DFT results

With r²SCAN+rVV10, we obtain for CdIn4P4S [R3m] a formation energy per atom of -0.43 eV atom⁻¹. With r2SCAN, we obtain for Mn3Sn [Pm-3m] a magnetic moment of 1.06 Bohr magnetons per atom. Calculations on AuSeO3 [P-1] with r2SCAN yield a compression modulus of 21 GPa. Calculations on a Ca2VO3(131) slab [C2/m] (on: anion) with r²SCAN+U yield a H adsorption energy at an anion site of 1.13 eV. With a constant relaxation time in r²SCAN with spin-orbit coupling, we obtain for CuCd2GaTe4 [I-42m] (temperature: 300, doping: 20) a Seebeck coefficient at 300 K and an electron concentration of 10²⁰ cm⁻³ in the constant relaxation time approximation of -55 μV/K and a thermopower at 300 K for hole doping of 10²⁰ cm⁻³ within the constant scattering time approximation of 112 μV/K. Calculations on Zr2TaC2 [C2/c] with PBEsol yield a magnetic moment of 0.00 Bohr magnetons per atom. In experiments on SiO2 (amorphous, fused silica), the band gap is 9.0 eV (298 K). With r2SCAN, we obtain for siliceous ferrierite (SiO2) [Immm] a calculated energy gap of 6.44 eV. Calculations on Mg5Cd2In5 [C2/m] with r2SCAN yield a V/N of 22.9 Å³ per atom. With PBEsol, we obtain for Ni3Pt4 [R3] a calculated energy gap of 0.00 eV. Calculations on Ba8HfSn7O24 [I4/mmm] with r2SCAN yield a compression modulus of 160 GPa. With HSE06, we obtain for CuAlTeS [I212121] a magnetic moment of 0.00 Bohr magnetons per atom. With r2SCAN, we obtain for Rh2ZnSi [Fm-3m] a mass density of 9.71 g/cm3, an energy above the lowest-energy combination of other phases of 38 meV/atom, an atomization energy per atom of 4.95 eV atom⁻¹ and a N(EF) of 0.32 per eV per atom.